DFT results

Task: estimate the TM result for CuSiSO2 [Pmc21, No. 26] (remark: doubtful: it includes the strain energy of another functional's geometry).
Answer: formation energy referenced to the Pmma phases of CuSiO3 and CuSiS3 34.97 meV/atom